Simulation summary

compound; symmetry; system; functional; result; lab value
GaMo3O6; R3; -; r²SCAN; "volumetric mass density 6.21 g cm⁻³; energy above the convex hull of competing phases 115 meV per atom; cohesive energy 5.51 eV atom⁻¹; DOS at the Fermi level 0.19 per eV per atom"; -
Li12La3As7; P1; -; r²SCAN; "volumetric mass density 4.14 g cm⁻³; energy above the convex hull of competing phases 38 meV per atom; cohesive energy 3.38 eV atom⁻¹"; -
Ta7C; C2/m; -; r²SCAN; "volumetric mass density 16.05 g cm⁻³; energy above the convex hull of competing phases 45 meV per atom; cohesive energy 8.14 eV atom⁻¹; DOS at the Fermi level 0.85 per eV per atom"; -
tetragonal triiron boride; I-4; -; r²SCAN; "volumetric mass density 7.50 g cm⁻³; energy above the convex hull of competing phases 38 meV per atom; cohesive energy 5.19 eV atom⁻¹; DOS at the Fermi level 0.50 per eV per atom"; density 7.3 g/cm³ (tetragonal)
Ru3B4; Immm; -; r²SCAN; "volumetric mass density 8.93 g cm⁻³; energy above the convex hull of competing phases 253 meV per atom; cohesive energy 6.34 eV atom⁻¹; DOS at the Fermi level 0.36 per eV per atom"; -
Au3F8; P21/c; -; r2SCAN+rVV10; "volumetric mass density 8.01 g cm⁻³; energy above the convex hull of competing phases -20 meV per atom; cohesive energy 2.82 eV atom⁻¹"; -
Na3AuHf2O6; Cm; no spin; r²SCAN; "volumetric mass density 7.40 g cm⁻³; cohesive energy 5.52 eV atom⁻¹"; -
Sr2Cu3Co2N3; Cmcm; -; r²SCAN; "volumetric mass density 6.00 g cm⁻³; energy above the convex hull of competing phases 221 meV per atom; cohesive energy 4.06 eV atom⁻¹; DOS at the Fermi level 0.55 per eV per atom"; -